Simulation summary

When the isolated neutral Mo–Au diatomic system (head-on impact, CM-frame energies, lowest electronic state obtained) is calculated with scalar-relativistic Hartree-Fock (remark: not checked against measurements), the distance of closest approach (at 1000 eV) is 0.734 Å and the distance of closest approach (at 3000 eV) is 0.536 Å.
We ran scalar-relativistic r²SCAN on the isolated neutral Sr–Re diatomic system (head-on impact, CM-frame energies, lowest electronic state obtained) (remark: not checked against measurements) and found that its distance of closest approach (at 300 eV) is 0.942 Å, its distance of closest approach (at 1000 eV) is 0.699 Å and its distance of closest approach (at 3000 eV) is 0.515 Å.
We ran scalar-relativistic LDA on an isolated pair of neutral Li and Sc atoms (lowest electronic state found, head-on collision, by centre-of-mass energy) (remark: not checked against measurements) and found that its distance of closest approach (at 1 eV) is 1.675 Å, its distance of closest approach (at 3 eV) is 1.423 Å, its distance of closest approach (at 10 eV) is 1.147 Å, its distance of closest approach (at 30 eV) is 0.907 Å, its distance of closest approach (at 100 eV) is 0.629 Å and its distance of closest approach (at 300 eV) is 0.4176 Å.
We ran scalar-relativistic ωB97M-V on the isolated neutral Se–Rb diatomic system (head-on impact, CM-frame energies, lowest electronic state obtained) (remark: not checked against measurements) and found that its distance of closest approach (at 1 eV) is 2.100 Å, its distance of closest approach (at 3 eV) is 1.973 Å, its distance of closest approach (at 10 eV) is 1.727 Å, its distance of closest approach (at 30 eV) is 1.437 Å, its distance of closest approach (at 100 eV) is 1.128 Å and its distance of closest approach (at 300 eV) is 0.856 Å.
When the isolated neutral Cr–Hf diatomic system (head-on impact, CM-frame energies, lowest electronic state obtained) is calculated with scalar-relativistic Hartree-Fock (remark: not checked against measurements), the distance of closest approach (at 300 eV) is 0.837 Å, the distance of closest approach (at 1000 eV) is 0.624 Å and the distance of closest approach (at 3000 eV) is 0.4497 Å.
We ran scalar-relativistic MP2 on the isolated neutral Ar–Bi diatomic system (head-on impact, CM-frame energies, lowest electronic state obtained) (remark: not checked against measurements) and found that its distance of closest approach (at 300 eV) is 0.892 Å, its distance of closest approach (at 1000 eV) is 0.638 Å and its distance of closest approach (at 3000 eV) is 0.4447 Å.
When an isolated pair of neutral F and Rb atoms (lowest electronic state found, head-on collision, by centre-of-mass energy) is calculated with scalar-relativistic PBE0 (remark: not checked against measurements), the distance of closest approach (at 1000 eV) is 0.4396 Å and the distance of closest approach (at 3000 eV) is 0.2869 Å.
We ran scalar-relativistic MP2 on the isolated neutral Al–Mn diatomic system (head-on impact, CM-frame energies, lowest electronic state obtained) (remark: not checked against measurements) and found that its distance of closest approach (at 1 eV) is 2.142 Å, its distance of closest approach (at 3 eV) is 1.835 Å, its distance of closest approach (at 10 eV) is 1.422 Å, its distance of closest approach (at 300 eV) is 0.656 Å, its distance of closest approach (at 1000 eV) is 0.435 Å and its distance of closest approach (at 3000 eV) is 0.2866 Å.
When the isolated neutral Mg–Se diatomic system (head-on impact, CM-frame energies, lowest electronic state obtained) is calculated with scalar-relativistic PBE0 (remark: not checked against measurements), the distance of closest approach (at 1000 eV) is 0.4675 Å and the distance of closest approach (at 3000 eV) is 0.3087 Å.
When an isolated pair of neutral Co and Ag atoms (lowest electronic state found, head-on collision, by centre-of-mass energy) is calculated with scalar-relativistic PBE0 (remark: not checked against measurements), the distance of closest approach (at 1 eV) is 1.898 Å, the distance of closest approach (at 3 eV) is 1.780 Å, the distance of closest approach (at 10 eV) is 1.575 Å, the distance of closest approach (at 30 eV) is 1.336 Å, the distance of closest approach (at 100 eV) is 1.063 Å and the distance of closest approach (at 300 eV) is 0.824 Å.
We ran scalar-relativistic MP2 on the isolated neutral Co–Mo diatomic system (head-on impact, CM-frame energies, lowest electronic state obtained) (remark: not checked against measurements) and found that its distance of closest approach (at 100 eV) is 0.997 Å, its distance of closest approach (at 300 eV) is 0.797 Å, its distance of closest approach (at 1000 eV) is 0.599 Å and its distance of closest approach (at 3000 eV) is 0.4201 Å.
When the isolated neutral K–Br diatomic system (head-on impact, CM-frame energies, lowest electronic state obtained) is calculated with scalar-relativistic MP2 (remark: not checked against measurements), the distance of closest approach (at 1000 eV) is 0.537 Å.
We ran scalar-relativistic CCSD(T) on the isolated neutral Mg–Co diatomic system (head-on impact, CM-frame energies, lowest electronic state obtained) (remark: not checked against measurements) and found that its distance of closest approach (at 1 eV) is 1.973 Å, its distance of closest approach (at 3 eV) is 1.734 Å, its distance of closest approach (at 100 eV) is 0.871 Å, its distance of closest approach (at 300 eV) is 0.643 Å, its distance of closest approach (at 1000 eV) is 0.430 Å and its distance of closest approach (at 3000 eV) is 0.2842 Å.
When the isolated neutral Na–Mn diatomic system (head-on impact, CM-frame energies, lowest electronic state obtained) is calculated with scalar-relativistic PBE0 (remark: not checked against measurements), the distance of closest approach (at 1 eV) is 2.230 Å, the distance of closest approach (at 3 eV) is 1.820 Å, the distance of closest approach (at 10 eV) is 1.432 Å, the distance of closest approach (at 30 eV) is 1.147 Å, the distance of closest approach (at 100 eV) is 0.861 Å and the distance of closest approach (at 300 eV) is 0.611 Å.
When the isolated neutral P–Sn diatomic system (head-on impact, CM-frame energies, lowest electronic state obtained) is calculated with scalar-relativistic LDA (remark: not checked against measurements), the distance of closest approach (at 1000 eV) is 0.559 Å and the distance of closest approach (at 3000 eV) is 0.3785 Å.
We ran scalar-relativistic ωB97M-V on an isolated Li⁰–Li⁰ atom pair (head-on impact, CM-frame energies, lowest electronic state obtained) (remark: not checked against measurements) and found that its distance of closest approach (at 1 eV) is 1.600 Å, its distance of closest approach (at 3 eV) is 1.288 Å, its distance of closest approach (at 10 eV) is 0.854 Å, its distance of closest approach (at 30 eV) is 0.592 Å, its distance of closest approach (at 100 eV) is 0.3649 Å and its distance of closest approach (at 300 eV) is 0.1959 Å.
When the isolated neutral I–Au diatomic system (head-on impact, CM-frame energies, lowest electronic state obtained) is calculated with scalar-relativistic LDA (remark: not checked against measurements), the distance of closest approach (at 1000 eV) is 0.772 Å and the distance of closest approach (at 3000 eV) is 0.569 Å.
When the isolated neutral V–Tl diatomic system (head-on impact, CM-frame energies, lowest electronic state obtained) is calculated with scalar-relativistic r²SCAN (remark: not checked against measurements), the distance of closest approach (at 300 eV) is 0.886 Å, the distance of closest approach (at 1000 eV) is 0.651 Å and the distance of closest approach (at 3000 eV) is 0.4661 Å.
When the isolated neutral Be–Xe diatomic system (head-on impact, CM-frame energies, lowest electronic state obtained) is calculated with scalar-relativistic LDA (remark: not checked against measurements), the distance of closest approach (at 1000 eV) is 0.3812 Å and the distance of closest approach (at 3000 eV) is 0.2365 Å.
We ran scalar-relativistic r²SCAN on an isolated pair of neutral Ga and Sr atoms (lowest electronic state found, head-on collision, by centre-of-mass energy) (remark: not checked against measurements) and found that its distance of closest approach (at 1000 eV) is 0.610 Å and its distance of closest approach (at 3000 eV) is 0.4257 Å.
When the isolated neutral Ag–Cd diatomic system (head-on impact, CM-frame energies, lowest electronic state obtained) is calculated with scalar-relativistic LDA (remark: not checked against measurements), the distance of closest approach (at 1000 eV) is 0.708 Å and the distance of closest approach (at 3000 eV) is 0.511 Å.
When an isolated pair of neutral Al and Ta atoms (lowest electronic state found, head-on collision, by centre-of-mass energy) is calculated with scalar-relativistic PBE0 (remark: not checked against measurements; lacks spin-orbit coupling, which matters here), the distance of closest approach (at 1 eV) is 1.945 Å, the distance of closest approach (at 3 eV) is 1.814 Å, the distance of closest approach (at 10 eV) is 1.571 Å, the distance of closest approach (at 30 eV) is 1.311 Å and the distance of closest approach (at 100 eV) is 1.031 Å.
When an isolated pair of neutral Ti and Pt atoms (lowest electronic state found, head-on collision, by centre-of-mass energy) is calculated with scalar-relativistic Hartree-Fock (remark: not checked against measurements; lacks spin-orbit coupling, which matters here), the distance of closest approach (at 1 eV) is 1.963 Å, the distance of closest approach (at 3 eV) is 1.785 Å, the distance of closest approach (at 10 eV) is 1.557 Å, the distance of closest approach (at 30 eV) is 1.334 Å and the distance of closest approach (at 100 eV) is 1.080 Å.
When the isolated neutral Ne–Mg diatomic system (head-on impact, CM-frame energies, lowest electronic state obtained) is calculated with scalar-relativistic CCSD(T) (remark: not checked against measurements), the distance of closest approach (at 1000 eV) is 0.3267 Å and the distance of closest approach (at 3000 eV) is 0.1946 Å.
When the isolated neutral S–Ge diatomic system (head-on impact, CM-frame energies, lowest electronic state obtained) is calculated with scalar-relativistic PBE0 (remark: not checked against measurements), the distance of closest approach (at 1000 eV) is 0.502 Å and the distance of closest approach (at 3000 eV) is 0.3317 Å.
We ran scalar-relativistic ωB97M-V on the isolated neutral He–La diatomic system (head-on impact, CM-frame energies, lowest electronic state obtained) (remark: not checked against measurements) and found that its distance of closest approach (at 1000 eV) is 0.295 Å and its distance of closest approach (at 3000 eV) is 0.1726 Å.
We ran scalar-relativistic MP2 on the isolated neutral K–Ca diatomic system (head-on impact, CM-frame energies, lowest electronic state obtained) (remark: not checked against measurements) and found that its distance of closest approach (at 1 eV) is 2.892 Å, its distance of closest approach (at 3 eV) is 2.309 Å, its distance of closest approach (at 10 eV) is 1.738 Å, its distance of closest approach (at 30 eV) is 1.364 Å, its distance of closest approach (at 100 eV) is 0.985 Å and its distance of closest approach (at 300 eV) is 0.727 Å.
When the isolated neutral Sn–Pt diatomic system (head-on impact, CM-frame energies, lowest electronic state obtained) is calculated with scalar-relativistic MP2 (remark: not checked against measurements; lacks spin-orbit coupling, which matters here), the distance of closest approach (at 1 eV) is 1.844 Å, the distance of closest approach (at 3 eV) is 1.795 Å, the distance of closest approach (at 10 eV) is 1.678 Å, the distance of closest approach (at 30 eV) is 1.506 Å, the distance of closest approach (at 100 eV) is 1.259 Å and the distance of closest approach (at 300 eV) is 1.010 Å.
When the isolated neutral Ru–Re diatomic system (head-on impact, CM-frame energies, lowest electronic state obtained) is calculated with scalar-relativistic PBE0 (remark: not checked against measurements; lacks spin-orbit coupling, which matters here), the distance of closest approach (at 1 eV) is 1.708 Å, the distance of closest approach (at 3 eV) is 1.651 Å, the distance of closest approach (at 10 eV) is 1.531 Å, the distance of closest approach (at 30 eV) is 1.371 Å and the distance of closest approach (at 100 eV) is 1.158 Å.
When the isolated neutral Mn–Y diatomic system (head-on impact, CM-frame energies, lowest electronic state obtained) is calculated with scalar-relativistic CCSD(T) (remark: not checked against measurements), the distance of closest approach (at 10 eV) is 1.473 Å, the distance of closest approach (at 30 eV) is 1.251 Å, the distance of closest approach (at 100 eV) is 1.008 Å, the distance of closest approach (at 300 eV) is 0.801 Å, the distance of closest approach (at 1000 eV) is 0.582 Å and the distance of closest approach (at 3000 eV) is 0.4028 Å.
We ran scalar-relativistic CCSD(T) on an isolated pair of neutral Ba and Ir atoms (lowest electronic state found, head-on collision, by centre-of-mass energy) (remark: not checked against measurements) and found that its distance of closest approach (at 300 eV) is 1.024 Å.
We ran scalar-relativistic LDA on the isolated neutral Lu–Bi diatomic system (head-on impact, CM-frame energies, lowest electronic state obtained) (remark: not checked against measurements) and found that its distance of closest approach (at 300 eV) is 1.025 Å, its distance of closest approach (at 1000 eV) is 0.779 Å and its distance of closest approach (at 3000 eV) is 0.588 Å.